Sc<sub>3</sub>CuSi<sub>2</sub> in Pnma | r2SCAN | E<sub>form</sub> -0.70 eV/atom